| crystal | space group | case | theory | theoretical electronic band gap [eV] |
|---|---|---|---|---|
| ordered SrMg0.5Zn0.5 | - | thin film exposing the (110) face, thickness t ≈ 8 Å | v2-sregTM | 0.00 |
| ordered BeSe0.5Te0.5 | I-42d | - | HSE06 | 2.93 |
| Sr2YCu3O6 | P4/mmm | (101) surface plane, thickness t = 10.7 Å | HSE06 | 0.00 |
| Ga2SnBi2 | I4/mmm | (101) surface plane, thickness t = 7.5 Å | HSE06 | 0.00 |